First-principles data

Formula & System & Theory & Remark & Result \\
\hline
atomic Cl coadsorbed with 15.9 preadsorbed Si atoms per nm² on Rh(111) & slab cell with a surface area of 1.01 nm² & rev-vdW-DF2 & - & smallest bond length between Cl of the adsorbate and Si of the surface 2.12 Å \\
a-WO3 with 4.1 OH/nm² (W native oxide model) & reaction MoCp2H2 → MoH(C5H5)2* + H* (MoCp2H2 = bis(cyclopentadienyl)dihydridomolybdenum), in-plane cell area 1.46 nm² & r²SCAN+rVV10 & not checked against measurements; one patch of a glass that a learned potential made & energy change of reaction from isolated reactants to adsorbed products -0.60 eV \\
[Ag(H2O)4]+ + Cl- = [AgCl(H2O)3] + H2O (aqueous) & - & PBE0-D3(BJ)/SMD//B3LYP-D4 with 12 explicit outer waters & the same calculation in ωB97M-V/SMD missed its lab check; the method's mean absolute error on like measurements is 2.2 log units & log K for binding at 25 °C 2.8 \\
hydrogenated amorphous silicon carbonitride (SiCN:H) with 39% H (modelled as Si36N22C28H54) & reaction Si-C + HF → Si-F + H-C of one molecule with one Si-C bond, at one 1.89 Å bond picked as typical, with the attacked Si bonded to 3 N and 1 C, and the leaving C to 2 H and 2 Si at angles of 107°, 110° and 115° to the bond & r²SCAN+rVV10 & the glass is a bond-switching model & zero-point energy correction to the pre-reaction complex energy (relative to the free gas and the empty glass) 0.08 eV; change in zero-point energy from the isolated gas molecule and empty glass to the transition state -0.02 eV; reaction-energy zero-point correction ΔZPE (free gas and pristine glass as reference) 0.16 eV \\
c-[C(CHC)CCCHCHCH]* + O* → c-[C(CC)CCCHCHCH]* + OH* on Mo(321) & - & rev-vdW-DF2 & not checked against measurements & energy change of the surface reaction, each species adsorbed on its own 0.59 eV \\
zinc-blende BAs & C_{B} & DD-RSH-CAM & a further charge may be stable; this method missed its lab check & maximum stable charge state 1 e; q_min (lowest stable charge state) 0.00 e \\
amorphous InGaZnO4 (cooled at 3 K/ps) & H atom (neighbours Zn at 1.70 Å (which has 4 O), In at 1.82 Å (4 O); nearest O at 2.44 and 2.82 Å) at an O vacancy holding one H (charge 0; as H on metal; the missing O was bonded to 2 In, 1 Ga and 1 Zn; nearest metals In at 1.6 Å, Ga at 2.3 Å, Zn at 2.3 Å, In at 2.4 Å and Ga at 3.4 Å) & HSE06 on r²SCAN geometries & not checked against measurements; a learned potential made the glass; it may ionize in a larger cell; this form is never the stable one in HSE06 & ¹H a_iso 97 MHz; principal value of A(¹H) with the smallest magnitude 92.0 MHz; ¹H A-tensor principal value (middle by absolute value) 92.0 MHz; ¹H hyperfine interaction along the principal axis of strongest coupling 106 MHz \\
SiH2Cl adsorbed on the (131) surface of C54-phase TiSi2 with mixed Si/Ti termination (lattice parameters a < b < c) & - & RPBE//rev-vdW-DF2 & the same calculation in rev-vdW-DF2 missed its lab check & E_f [SiH4(g)/HCl(g)/H2(g) reference] -1.66 eV \\
SiI3OC(CH3)(CHC(CH3)(O)) adsorbed on Si-terminated NiSi2(111) & - & r²SCAN+rVV10//rev-vdW-DF2 & the same calculation in rev-vdW-DF2 missed its lab check; a lower, chelated state may have been missed & adsorption energy E_ads (negative = bound) -2.18 eV; E_form relative to CH4, H2O, SiH4, HI and H2 gases 1.32 eV \\
beta-Si3N4 & Ta_{Si}, charge state 0, total spin 1/2, point group approx. Cs & r²SCAN on HSE06 geometries & - & integrated spin density summed over all N sites 0.25 electrons; integrated spin density summed over all Si sites 0.14 electrons; integrated spin density summed over all Ta sites 0.60 electrons \\
native oxide of Co metal (wurtzite CoO(0001) model, 5.7 bridging OH groups per nm²) & bis(cyclopentadienyl)ruthenium adsorbed, in-plane cell area 1.40 nm² & r²SCAN+rVV10 & - & nearest-neighbour distance from the molecule's H to surface Co 2.62 Å; sum of the Bader net atomic charges over the adsorbed molecule -0.02 e \\
α-quartz SiO2 & Fe_{Si}, charge -2, spin 2, about C2 symmetry, nucleus: Si with 4 O at 1.55 to 1.65 Å, 3.14 Å from the atom with the most spin, mean of 2 alike & DFT-HSE06 & the isotropic part lacks core polarization & isotropic ²⁹Si hyperfine parameter A_iso -3.13 MHz; anisotropic part b of the silicon-29 hyperfine interaction (where A∥ = a + 2b) -0.45 MHz \\
amorphous In-Ga-Zn oxide (In:Ga:Zn = 5:1:3) & O atom (bonded to 3 In and 1 Zn at 1.96 to 2.41 Å), defect-free, quenched sample 4 & r²SCAN with semicore states & such values missed their lab check; a learned potential made the glass & ¹⁷O quadrupole coupling C_Q (eQV_zz/h) 2.93 MHz \\
1,3-dimethylimidazol-2-ylidene adsorbed on Si(100)-(2×1), with one H on each dimer atom & molecular adsorption, coverage 0.85 nm⁻² & r²SCAN+rVV10 & - & Bader charge on the adsorbate (net, positive for electron loss) 0.04 e; VL shift upon adsorption -0.97 eV \\
zinc-blende AlP & O_{P}, charge state -1, off-center O, free-carrier scattering neglected, defect concentration 1×10²⁰ cm⁻³ & HSE06 (partly with r²SCAN force constants) + T-matrix and Boltzmann transport & the same calculation in r2SCAN missed its lab check on dopants that give free carriers; the defect's scattering is probably a little low & mean phonon-defect scattering rate τ⁻¹ at 1 THz from the force-constant perturbation V_K alone 0.25 ns⁻¹; mean phonon-defect scattering rate τ⁻¹ at 1.5 THz from the force-constant perturbation V_K alone 1.5 ns⁻¹; mean phonon-defect scattering rate τ⁻¹ at 2 THz from the force-constant perturbation V_K alone 6.3 ns⁻¹; mean phonon-defect scattering rate τ⁻¹ at 3 THz from the force-constant perturbation V_K alone 80 ns⁻¹; mean phonon-defect scattering rate τ⁻¹ at 4 THz from the force-constant perturbation V_K alone 110 ns⁻¹; mean phonon-defect scattering rate τ⁻¹ at 6 THz from the force-constant perturbation V_K alone 150 ns⁻¹ \\
gas-phase bond fission of GeO(OH) yielding Ge(OH) + O & - & B2GP-PLYP-D3(BJ)//ωB97X-D3(BJ) & not checked against measurements & BDE at 0 K 3.93 eV \\